Computed values

Q: What does r2SCAN give for MgIr2B2 in Fddd?
A: The nearest neighbours (Ir–B) is 2.05 Å and the nearest neighbours (Mg–Ir) is 2.97 Å.

Q: What does r2SCAN give for CoNiRh4 in No. 12?
A: The nearest neighbours (Rh–Rh) is 2.58 Å, the nearest neighbours (Co–Rh) is 2.60 Å and the nearest neighbours (Ni–Rh) is 2.61 Å.

Task: estimate the r2SCAN result for GaLa2Pt2 in No. 15.
Answer: nearest neighbours (Pt–Ga) 2.68 Å and nearest neighbours (La–Pt) 3.04 Å

Task: estimate the r2SCAN result for YMnFe4 in F-43m.
Answer: nearest neighbours (Fe–Fe) 2.51 Å, nearest neighbours (Mn–Fe) 2.94 Å and nearest neighbours (Y–Fe) 2.95 Å

Task: estimate the r2SCAN result for C4Ca3O12Sr in No. 155.
Answer: nearest neighbours (C–O) 1.28 Å, nearest neighbours (Ca–O) 2.31 Å and nearest neighbours (Sr–O) 2.56 Å

Q: What does r2SCAN+U give for FeNi2O24P6V3 in No. 1?
A: The nearest neighbours (P–O) is 1.50 Å, the nearest neighbours (V–O) is 1.84 Å, the nearest neighbours (Fe–O) is 1.92 Å and the nearest neighbours (Ni–O) is 2.09 Å.

Task: estimate the r2SCAN result for Hf3N6TaZr2 in No. 12.
Answer: nearest neighbours (Hf–N) 2.22 Å, nearest neighbours (Ta–N) 2.28 Å and nearest neighbours (Zr–N) 2.29 Å

Q: What does r2SCAN give for CaNi5P2 in No. 71?
A: The nearest neighbours (Ni–P) is 2.16 Å and the nearest neighbours (Ca–P) is 2.89 Å.

Task: estimate the r2SCAN+rVV10 result for C8H8N2Br2 in No. 12.
Answer: nearest neighbours (C–H) 1.09 Å, nearest neighbours (C–N) 1.16 Å, nearest neighbours (C–C) 1.46 Å and nearest neighbours (C–Br) 1.99 Å

Task: estimate the r2SCAN+rVV10 result for AgCl8Ga2Rb in No. 147.
Answer: nearest neighbours (Ga–Cl) 2.18 Å, nearest neighbours (Ag–Cl) 2.72 Å and nearest neighbours (Rb–Cl) 3.63 Å

Task: estimate the r2SCAN result for Al2AuY in No. 63.
Answer: nearest neighbours (Au–Al) 2.65 Å and nearest neighbours (Y–Au) 2.96 Å

Q: What does r2SCAN+rVV10 give for AgInSe4Si in No. 82?
A: The nearest neighbours (Si–Se) is 2.29 Å, the nearest neighbours (In–Se) is 2.61 Å and the nearest neighbours (Ag–Se) is 2.66 Å.

Task: estimate the r2SCAN result for MnGeO in Pmn21.
Answer: nearest neighbours (Ge–O) 1.94 Å and nearest neighbours (Mn–O) 2.07 Å

Q: What does r2SCAN give for O9Sr4Ta2 in No. 14?
A: The nearest neighbours (Ta–O) is 1.90 Å and the nearest neighbours (Sr–O) is 2.39 Å.

Task: estimate the r2SCAN+rVV10 result for C6H4O2NBr in No. 2.
Answer: nearest neighbours (C–H) 1.08 Å, nearest neighbours (O–N) 1.23 Å, nearest neighbours (C–C) 1.38 Å and nearest neighbours (C–Br) 1.89 Å

Q: What does r2SCAN+rVV10 give for CeFeKSe3 in No. 63?
A: The nearest neighbours (Fe–Se) is 2.44 Å, the nearest neighbours (Ce–Se) is 2.93 Å and the nearest neighbours (K–Se) is 3.31 Å.